DFT results

According to r²SCAN, monoclinic intermetallic Sc₅Cu₂ (space group C2/c) has a Drude plasma frequency of 1.44 eV, an RMS Fermi velocity of 1.49 ×10⁵ m/s, a product of electrical resistivity ρ and carrier mean free path λ of 38.2 ×10⁻¹⁶ Ω m², a minimum plasma frequency of 1.00 eV, a largest intraband plasma frequency of 1.90 eV and a product of resistivity and electron mean free path along the most favourable axis of 22.8 ×10⁻¹⁶ Ω m².
At the r²SCAN level, hexagonal intermetallic Ca₂Ag₃Al (space group P6₃/mmc) shows a Drude plasma frequency of 3.63 eV, an RMS Fermi velocity of 5.07 ×10⁵ m/s, a product of electrical resistivity ρ and carrier mean free path λ of 22.1 ×10⁻¹⁶ Ω m², a minimum plasma frequency of 3.23 eV, a largest intraband plasma frequency of 4.33 eV and a product of resistivity and electron mean free path along the most favourable axis of 16.4 ×10⁻¹⁶ Ω m².
According to r²SCAN, cubic titanium indium hydride Ti₆In₂H (space group Fm3̄m) has an average Bader charge of Ti of 0.67 e, an average Bader charge of In of -1.58 e and an average Bader charge of H of -0.89 e.
According to r²SCAN, Ta2W (space group I4/mmm) (remark: metallic, and in good metals electrons carry most of the heat) has a bulk modulus divided by modulus of rigidity of 3.75, a longitudinal speed of sound of 4.25 km/s, a shear wave velocity of 1.89 km/s, an average sound velocity of 2.13 km/s, a T_Debye of 245 K and a theoretical minimum κL of 0.67 W/mK.
At the r²SCAN+rVV10 level, monoclinic SrGaBrCl₂ (space group P2₁/m) shows a V/N of 32.5 Å³/atom.
According to r²SCAN, AuZnIn4 (space group P4/mmm) has an average QTAIM atomic volume of Au of 26.3 Å^3, an average QTAIM atomic volume of Zn of 18.7 Å^3 and an average QTAIM atomic volume of In of 24.0 Å^3.
At the HSE06 level, trigonal sodium copper manganese chloride NaCuMnCl₆ (space group P312) shows a size of the largest magnetic moment inside any manganese atomic sphere of 4.39 Bohr magnetons, a size of the largest magnetic moment inside any copper atomic sphere of 0.82 Bohr magnetons and a size of the largest magnetic moment inside any chlorine atomic sphere of 0.12 Bohr magnetons.
According to r²SCAN, monoclinic intermetallic Ag₂Zn₄Ga₅ (space group C2/m) has a L* (CIELAB colour) of 92, an a* coordinate in CIELAB color space of 0.00, a CIE b* of 0.00 and a CIELAB chroma of 0.00.
According to GW (G0W0@r²SCAN), orthorhombic Mg₂AsN₃ (space group Cmc2₁) has a calculated electronic band gap of 4.66 eV.
According to r²SCAN+rVV10, Tl3CeSb2Se6 (space group C2/m) has a calculated electronic band gap of 0.17 eV.
According to r²SCAN, tetragonal intermetallic Pt₁₂Zn₃Ga (space group P4/mmm) has an ε2^inter(3 eV) of 14 and an ε2^inter(5 eV) of 5.4.
At the r²SCAN level, tetragonal intermetallic Ca₃Zn₂In (space group P4/mmm) shows a reflectivity (450 nm) of 58 %, a reflectivity (550 nm) of 56 %, a reflectivity (633 nm) of 53 % and a reflectivity (650 nm) of 54 %.
At the r²SCAN level, orthorhombic LiSr₂NH₂ (space group Pnma) shows an average QTAIM atomic volume of Li of 4.3 Å^3, an average QTAIM atomic volume of Sr of 19.8 Å^3, an average QTAIM atomic volume of N of 23.8 Å^3 and an average QTAIM atomic volume of H of 16.4 Å^3.
At the HSE06 level, Na3CeSc3Se8 (space group R-3m) shows a calculated electronic band gap of 1.93 eV.
According to r²SCAN, rhombohedral Sc₈C₃NS₃ (space group R3̄m) has an average QTAIM atomic volume of Sc of 10.9 Å^3, an average QTAIM atomic volume of C of 18.3 Å^3, an average QTAIM atomic volume of N of 15.7 Å^3 and an average QTAIM atomic volume of S of 23.9 Å^3.
According to r²SCAN+rVV10, C12H8CdN8S2 (space group P-1) has an energy above hull (E_hull) of 263 meV per atom, a cohesive energy Ec of 5.00 eV per atom and a calculated density of 2.05 g/cm³.